Simulation summary

The reaction Cl* + H* → HCl(g) (recombinative desorption) at neighbouring atoms of two dimers in one row (Si-Cl and Si-H) on otherwise H-covered Si(001)-2×1 under +3.0% in-plane strain (2.51 nm² cell) was studied in r²SCAN+rVV10, where its zero-point correction to the activation barrier equals -0.08 eV and its zero-point correction to the reaction energy (to the separated products) equals -0.08 eV.
Within r²SCAN+rVV10, the etch step (*Ge)2GeF2 → the surface without it + GeF2(g) (GeF2 leaving; once the site has reacted with 1 F2) on Si0.5Ge0.5(100)-(2×1), with one F on each dimer atom (1.22 nm² cell) (remark: one random arrangement of the alloy) is found to have a zero-point correction to the activation barrier of -0.06 eV and a zero-point correction to the reaction energy (to the separated products) of -0.08 eV.
Within r²SCAN+rVV10, the etch step (*O)2SiF2 + HCl(g) → (*O)SiClF2 + *OH (HCl breaking the Si-O back bond) on α-quartz SiO2(0001) with 9.7 F per nm² (1.44 nm² cell) is found to have a zero-point correction to the activation barrier (from the adsorbed state) of 0.01 eV, a zero-point correction to the transition-state energy (relative to the separated reactants) of 0.05 eV, a zero-point correction to the adsorption energy before reaction of 0.03 eV and a zero-point correction to the reaction energy (from the separated reactants to the product) of 0.11 eV.